DFT results

- monoclinic Ba$_5$Ru$_2$O$_9$(O$_2$) (C2/c): r2SCAN ρ$_{calc}$ 6.34 g/cm^3, ΔE vs. competing phases -27 meV atom⁻¹, cohesive energy 5.27 eV per atom
- monoclinic BaSrZrO$_4$ (Cm): r2SCAN ρ$_{calc}$ 5.62 g/cm^3, cohesive energy 6.37 eV per atom
- monoclinic Zr$_5$NbC$_5$ (C2/m): r2SCAN ρ$_{calc}$ 6.65 g/cm^3, ΔE vs. competing phases 66 meV atom⁻¹, cohesive energy 7.50 eV per atom, total DOS at the Fermi energy 0.29 per eV per atom
- monoclinic MgNi$_5$As$_4$ (P2$_1$/m): r2SCAN+rVV10 ρ$_{calc}$ 7.25 g/cm^3, ΔE vs. competing phases 90 meV atom⁻¹, cohesive energy 4.16 eV per atom, total DOS at the Fermi energy 0.45 per eV per atom